DFT results

- amorphous In-Zn oxide (In:Zn = 1:1), In atom (with a share of the trapped electrons; neighbours O at 2.18, 2.21, 2.27, 2.35 and 2.41 Å; nearest metal Zn at 2.71 Å; 2.0 Å from the defect) at an O vacancy (charge 0; the missing O was bonded to 2 In and 3 Zn; nearest metals Zn at 1.7 Å, In at 2.0 Å, Zn at 2.2 Å, Zn at 2.6 Å and In at 2.6 Å): LAK ΔSCF on r2SCAN geometries (remark: not checked against measurements; a learned potential made the glass) core-level In 3d binding-energy shift (relative to its element's mean in the defect-free film) -0.33 eV